## Bi2GaHf6 (#189)
r2SCAN results
Drude plasma frequency: 1.8 eV
root-mean-square Fermi velocity: 0.30 ×10⁶ m/s
sum of the spin-up and spin-down DOS at the Fermi energy: 0.31 per eV per atom
total e–ph coupling constant: 0.17
transport electron-phonon coupling constant: 0.17
λtr-weighted median phonon energy: 13 meV